Computed values

Task: estimate the DD-PBE0 on HSE06 geometries result for V_{O}–Al_{La} in hexagonal lanthanum sesquioxide (charge -2, spin 1, on the O site with 4 La at a mean 2.39 Å, about C1 symmetry, nucleus: La with 7 O at 2.32 to 2.78 Å, 3.84 Å from the atom with the most spin) (remark: hardly checked against measurements for such a metal; the ground state is unsure; probably depends on the cell's size; the orbital term is left out, and may be large; the isotropic part lacks core polarization).
Answer: isotropic hyperfine constant a_iso of ¹³⁹La 18.5 MHz and axial component T of the ¹³⁹La A-tensor (A∥ = a_iso + 2T) -0.31 MHz